Simulation summary

At the DFT-r2SCAN level, Cu3Ag3In2 (R-3m) (periodic 1/1 multilayer) shows a mass density of 9.504 g/cc, a ⟨dNN⟩ of 2.822 Å, a cell parameter a of 5.729 Å, a c lattice constant of 13.72 Å, a mean separation ⟨d⟩ between silver and its 12 closest neighbors of 2.843 Å and a mean separation ⟨d⟩ between copper and its 12 closest neighbors of 2.843 Å.